Computed values

We ran r2SCAN with HSE06 band edges on $\mathrm{Cu_{i}}$ in La$_3$Cu$_3$Sb$_4$ in No. 220 (at the allowed chemical potentials that minimize its formation energy) and found that its energy of defect formation with the Fermi level at the gap centre is 1.28 eV. We ran r2SCAN with HSE06 band edges on Al on Mg's site in Mg2(SeO3)F2 in Pnma and found that its E$_{ZPL}$ (hole capture, initial charge 0) is 4.60 eV, its lattice reorganization energy λ (h⁺ capture, initial q = 0) is 2.14 eV, its ⟨ħω⟩ (h⁺ capture, initial q = 0) is 49 meV, its lower limit on the Huang–Rhys factor for hole capture by a center of charge 0 is 43.5, its classical activation energy for non-radiative capture of a hole by the defect with charge 0 is 0.71 eV and its luminescence band maximum for radiative capture of a hole by the defect with charge 0 is 2.46 eV. When a self-trapped hole polaron in δ-germanium disulfide is calculated with r2SCAN+rVV10 (remark: no self-trapped carrier was found), the energy gain upon self-trapping is 0.00 eV. We ran r2SCAN with HSE06 band edges on $\mathrm{S_{Cl}}$ in BaCl$_2$·H$_2$O in No. 62 (Wyckoff 4c, x = 0.38, y = 0.25, z = 0.83) (remark: further charges may be stable) and found that its ZPL energy for electron capture by the 0 charge state is 4.18 eV, its Franck–Condon shift for electron capture at charge 0 is 1.35 eV, its avg. phonon energy (e⁻ capture at q = 0) is 79 meV, its classical NMP barrier (e⁻ capture, initial charge state 0) is 1.49 eV, its luminescence band maximum for radiative capture of an electron by the defect with charge 0 is 2.84 eV and its emission linewidth at 300 K for electron capture by the 0 charge state is 0.81 eV. We ran DFT-r2SCAN on the (10-10) surface of ScRe2 in P63/mmc (ending in Sc2Re over 2 Re) and found that its work function Φ is 3.73 eV. We ran r2SCAN+rVV10 with HSE06 band edges on Sr on Zn's site in Sr2ZnBiP in P21/m (in the growth that favours it most) and found that its formation energy in the 0 charge state with the Fermi level at the valence band maximum is 1.77 eV. When the (100) facet of CaNiSiN in No. 129 (outermost layer CaNiSiN, subsurface CaNiSiN) is calculated with DFT-r2SCAN, the vertical relaxation of surface calcium (negative towards the centre of the slab) is -0.16 Å, the vertical relaxation of surface nickel (negative towards the centre of the slab) is -0.19 Å, the vertical relaxation of surface silicon (negative towards the centre of the slab) is 0.15 Å and the vertical relaxation of surface nitrogen (negative towards the centre of the slab) is -0.18 Å. When interstitial F in KY3F10 in Fm-3m is calculated with DFT-HSE06, the (+/0) thermodynamic transition level above the valence band edge is 0.60 eV, the (+/0) thermodynamic transition level below the conduction band edge is 8.56 eV, the (0/-) thermodynamic transition level above the valence band edge is 1.53 eV and the (0/-) thermodynamic transition level below the conduction band edge is 7.63 eV. When the (100) facet of palladium nitrate in No. 14 (outermost layer half a plane of O, subsurface O, from the bulk band edges) is calculated with DFT-HSE06, the ionisation energy is 8.32 eV. We ran r2SCAN with HSE06 band edges on $\mathrm{v_{Mg}}$ in magnesium orthosilicate in No. 36 (4a site at (0, 0.36, 0.17)) and found that its ZPL energy for electron capture by the -1 charge state is 4.72 eV, its Franck–Condon shift for electron capture at charge -1 is 1.45 eV, its avg. phonon energy (e⁻ capture at q = -1) is 78 meV, its lower bound on the electron–phonon coupling strength (Huang–Rhys S) for electron capture at defect charge -1 is 18.7, its classical NMP barrier (e⁻ capture, initial charge state -1) is 1.84 eV and its luminescence band maximum for radiative capture of an electron by the defect with charge -1 is 3.27 eV. When $\mathrm{Gd_{Mg}}$ in magnesium boron nitride in No. 194 (on the 2b lattice site at 0, 0, 0.25) is calculated with DFT-HSE06 (remark: 4f levels left out), the (+/0) thermodynamic transition level above the valence band edge is 2.46 eV and the (+/0) thermodynamic transition level below the conduction band edge is 0.07 eV. When the (102) facet of BaPr$_2$MnS$_5$ in No. 140 (outermost layer Pr, subsurface S) is calculated with DFT-r2SCAN (remark: 4f moments left out), the μ$_{loc}$ (topmost Mn atoms) is 3.99 Bohr magnetons. We ran DFT-r2SCAN on the (110) facet of ZnBeSi$_2$N$_4$ in No. 82 (outermost layer N, subsurface BeSi and, on the other side, outermost layer ZnSiN$_2$, subsurface N) and found that its averaged surface energy E$_{surf}$ is 2.42 J m-2, its offset of occupied surface levels above the VB edge is 0.57 eV, its depth of empty surface states below the conduction band minimum is 0.29 eV and its azimuthally averaged mean surface stress (tensile > 0) is -0.3 N/m. When the (10-10) facet of cesium bismuth bromide in No. 164 (outermost layer half a plane of CsBr, subsurface 2 Br, from the bulk band edges) is calculated with r2SCAN+rVV10, the ionisation energy is 6.12 eV. We ran r2SCAN with HSE06 band edges on $\mathrm{C_{N}}$ in Sr$_2$CrN$_3$ in No. 2 (on the 2i (0.31, 0.92, 0.49) site) and found that its emission linewidth at 300 K for hole capture by the -1 charge state is 0.40 eV. We ran r2SCAN with HSE06 band edges on $\mathrm{Bi_{Zn}}$ in indium gallium zinc oxide in No. 160 (remark: further charges may be stable) and found that its emission linewidth at 300 K for electron capture by the +2 charge state is 0.54 eV. When the (011) facet of La$_2$Ru$_2$Ga$_3$ in No. 2 (outermost layer LaGa, subsurface Ru) is calculated with DFT-r2SCAN, the work function Φ is 3.24 eV. We ran r2SCAN+rVV10 on VTe2 in C2/m and found that its E$_{exfol}$ is 23.8 meV/Å², its E$_{exf}$ is 96 meV per atom, its density of states D(E$_F$) of the free-standing layer is 0.25 per eV per atom, its single-layer work function Φ is 5.10 eV and its net moment μ$_{net}$ of the free-standing layer is 1.32 μB per formula unit. When the (001) surface of MnVO4 in Imma (ending in 2 O over V) is calculated with r2SCAN+U, the surface formation energy is 0.37 J m-2. When the (001) facet of double perovskite Ca$_2$NiWO$_6$ (outermost layer 2 O, subsurface NiW, from the bulk band edges) is calculated with DFT-HSE06, the electron affinity χ is 2.99 eV. When the (110) facet of VPt$_3$ in No. 221 (outermost layer VPt, subsurface 2 Pt) is calculated with DFT-r2SCAN, the work function Φ is 4.16 eV. When $\mathrm{Tb_{Bi}}$ in KBi$_2$CuS$_4$ in No. 36 (at (0, 0.35, 0.21) on Wyckoff site 4a, growth optimized to form this defect) is calculated with r2SCAN with HSE06 band edges, the energy of defect formation with the Fermi level at the gap centre is 0.22 eV. When a chemically disordered alloy of HfSiSeS (75% S) in No. 129 is calculated with r2SCAN+rVV10, the volume is 16.9 A^3/atom. We ran r2SCAN+rVV10 on the (100) facet of Ba$_2$SbTeSe$_5$ in No. 36 (outermost layer Ba$_2$SbTeSe$_5$, subsurface Ba$_2$SbTeSe$_5$) and found that its surface formation energy is 0.47 J m-2.